| Crystal | Symmetry | System | Functional | Remark | Result |
|---|---|---|---|---|---|
| Pd<sub>3</sub>LaS<sub>4</sub> | No. 223 | P substituting for S, sublattice concentration 1/16 | HSE06 | - | theoretical E<sub>LUMO</sub> − E<sub>HOMO</sub> 0.000 eV |
| D019 AlTi<sub>3</sub> | - | Ir substituting for Al, sublattice concentration 1/6 | MS1 | - | theoretical E<sub>LUMO</sub> − E<sub>HOMO</sub> 0.000 eV |
| Zn<sub>2</sub>HgCd<sub>3</sub>Te<sub>6</sub> | No. 156 | neutral interstitial Cu, 36 atoms per supercell | HSE06 | - | theoretical E<sub>LUMO</sub> − E<sub>HOMO</sub> 0.000 eV |
| In4Ga3P2As5 | R3m | - | r2SCAN+D4 | - | theoretical E<sub>LUMO</sub> − E<sub>HOMO</sub> 0.145 eV |
| H<sub>2</sub>CuSe<sub>2</sub>O<sub>6</sub> | No. 14 | Al substituting for Cu, sublattice concentration 1/4 | HSE06 | not the ground state | theoretical E<sub>LUMO</sub> − E<sub>HOMO</sub> 0.032 eV; M<sub>tot</sub> per cell 2 μ_B; max. atomic spin moment m<sub>s</sub> 0.618 μ_B |
| Hg<sub>2</sub>CdSeTe<sub>2</sub> | No. 119 | Bi substituting for Te, sublattice concentration 1/10 | N12 | - | theoretical E<sub>LUMO</sub> − E<sub>HOMO</sub> 0.000 eV |
| VInO<sub>4</sub>-V | - | Ni substituting for In, sublattice concentration 1/4 | GGA-PBEsol | - | theoretical E<sub>LUMO</sub> − E<sub>HOMO</sub> 0.000 eV |
| Ge<sub>8</sub>SSe<sub>6</sub>Te | No. 1 | - | GGA-PBEsol | - | theoretical E<sub>LUMO</sub> − E<sub>HOMO</sub> 0.128 eV |
| diamond cubic Si | - | substitutional Cd atom, sublattice concentration 1/54 | r2SCAN+rVV10 | doubtful: the moment doesn't fit the electron count, so bands are partly filled on this k-mesh | theoretical E<sub>LUMO</sub> − E<sub>HOMO</sub> 0.000 eV |
| SnSb<sub>2</sub>Te<sub>4</sub> | No. 166 | Nb substituting for Sb, sublattice concentration 1/8 | rVV10 | - | theoretical E<sub>LUMO</sub> − E<sub>HOMO</sub> 0.000 eV |
| VNbO<sub>5</sub> | No. 62 | Cd substituting for vanadium, sublattice concentration 1/4 | HSE06 | - | theoretical E<sub>LUMO</sub> − E<sub>HOMO</sub> 1.632 eV; M<sub>tot</sub> per cell 3 μ_B; max. atomic spin moment m<sub>s</sub> 1.102 μ_B |
| Sc2SiO5 | I41/amd | neutral Si vacancy, 32-atom cell | DD-r2SCANH | - | theoretical E<sub>LUMO</sub> − E<sub>HOMO</sub> 4.441 eV; M<sub>tot</sub> per cell 4 μ_B; max. atomic spin moment m<sub>s</sub> 0.762 μ_B |